DFT results

Sr2ZnO3 (C2/c); DFT-r2SCAN; square root of the per-axis mean-square displacement (MSD) of Sr at 0 K: 0.041 angstrom; square root of the per-axis mean-square displacement (MSD) of Zn at 0 K: 0.040 angstrom; square root of the per-axis mean-square displacement (MSD) of O at 0 K: 0.062 angstrom
Zr3Cu4Si2 (P-62m); DFT-r2SCAN; square root of the per-axis mean-square displacement (MSD) of Zr at 0 K: 0.035 angstrom; square root of the per-axis mean-square displacement (MSD) of Cu at 0 K: 0.042 angstrom; square root of the per-axis mean-square displacement (MSD) of Si at 0 K: 0.046 angstrom
tetragonal ordered NaMgAs₀.₅P₀.₅ (P4mm, #99); DFT-r2SCAN; square root of the per-axis mean-square displacement (MSD) of Na at 0 K: 0.083 angstrom; square root of the per-axis mean-square displacement (MSD) of Mg at 0 K: 0.057 angstrom; square root of the per-axis mean-square displacement (MSD) of As at 0 K: 0.044 angstrom; square root of the per-axis mean-square displacement (MSD) of P at 0 K: 0.054 angstrom
monoclinic InCuTeS (Cc, #9); r²SCAN+rVV10; square root of the per-axis mean-square displacement (MSD) of Cu at 0 K: 0.054 angstrom; square root of the per-axis mean-square displacement (MSD) of In at 0 K: 0.042 angstrom; square root of the per-axis mean-square displacement (MSD) of Te at 0 K: 0.039 angstrom; square root of the per-axis mean-square displacement (MSD) of S at 0 K: 0.051 angstrom
Ba3ZnIrO6 (C2/c); DFT-r2SCAN; square root of the per-axis mean-square displacement (MSD) of Ba at 0 K: 0.036 angstrom; square root of the per-axis mean-square displacement (MSD) of Zn at 0 K: 0.050 angstrom; square root of the per-axis mean-square displacement (MSD) of Ir at 0 K: 0.027 angstrom; square root of the per-axis mean-square displacement (MSD) of O at 0 K: 0.060 angstrom
rock salt yttrium monoantimonide; r²SCAN+rVV10; square root of the per-axis mean-square displacement (MSD) of Y at 0 K: 0.040 angstrom; square root of the per-axis mean-square displacement (MSD) of Sb at 0 K: 0.036 angstrom
orthorhombic Mg₅B₃O₉F (Pnma, #62); DFT-r2SCAN; square root of the per-axis mean-square displacement (MSD) of Mg at 0 K: 0.049 angstrom; square root of the per-axis mean-square displacement (MSD) of B at 0 K: 0.051 angstrom; square root of the per-axis mean-square displacement (MSD) of O at 0 K: 0.052 angstrom; square root of the per-axis mean-square displacement (MSD) of F at 0 K: 0.057 angstrom
monoclinic BaSF (C2/m, #12); DFT-r2SCAN; square root of the per-axis mean-square displacement (MSD) of Ba at 0 K: 0.039 angstrom; square root of the per-axis mean-square displacement (MSD) of S at 0 K: 0.060 angstrom; square root of the per-axis mean-square displacement (MSD) of F at 0 K: 0.066 angstrom
tetragonal In₂BiS₄ (P4/nnc, #126); r²SCAN+rVV10; square root of the per-axis mean-square displacement (MSD) of Bi at 0 K: 0.038 angstrom; square root of the per-axis mean-square displacement (MSD) of In at 0 K: 0.045 angstrom; square root of the per-axis mean-square displacement (MSD) of S at 0 K: 0.056 angstrom
monoclinic nickel(II) metaphosphate (C2/c, #15); r²SCAN+U; square root of the per-axis mean-square displacement (MSD) of Ni at 0 K: 0.039 angstrom; square root of the per-axis mean-square displacement (MSD) of P at 0 K: 0.039 angstrom; square root of the per-axis mean-square displacement (MSD) of O at 0 K: 0.056 angstrom
CaV2O(PO4)2 (Pnma); r²SCAN+U; square root of the per-axis mean-square displacement (MSD) of Ca at 0 K: 0.052 angstrom; square root of the per-axis mean-square displacement (MSD) of V at 0 K: 0.038 angstrom; square root of the per-axis mean-square displacement (MSD) of P at 0 K: 0.040 angstrom; square root of the per-axis mean-square displacement (MSD) of O at 0 K: 0.059 angstrom
triclinic FrCmCl₄ (P-1, #2); r²SCAN+rVV10; square root of the per-axis mean-square displacement (MSD) of Fr at 0 K: 0.045 angstrom; one-dimensional rms displacement of Cm at 0 K: 0.036 angstrom; square root of the per-axis mean-square displacement (MSD) of Cl at 0 K: 0.063 angstrom
monoclinic NbSbO₅ (C2/c, #15); DFT-r2SCAN; square root of the per-axis mean-square displacement (MSD) of Nb at 0 K: 0.034 angstrom; square root of the per-axis mean-square displacement (MSD) of Sb at 0 K: 0.027 angstrom; square root of the per-axis mean-square displacement (MSD) of O at 0 K: 0.058 angstrom
NiAs-type chromium(II) telluride; DFT-r2SCAN; square root of the per-axis mean-square displacement (MSD) of Cr at 0 K: 0.051 angstrom; square root of the per-axis mean-square displacement (MSD) of Te at 0 K: 0.040 angstrom
MgCu2-type Ni₂Y; DFT-r2SCAN; square root of the per-axis mean-square displacement (MSD) of Y at 0 K: 0.041 angstrom; square root of the per-axis mean-square displacement (MSD) of Ni at 0 K: 0.043 angstrom
cubic HfBa₆O₈ (Fm-3m, #225); DFT-r2SCAN; square root of the per-axis mean-square displacement (MSD) of Ba at 0 K: 0.040 angstrom; square root of the per-axis mean-square displacement (MSD) of Hf at 0 K: 0.029 angstrom; square root of the per-axis mean-square displacement (MSD) of O at 0 K: 0.063 angstrom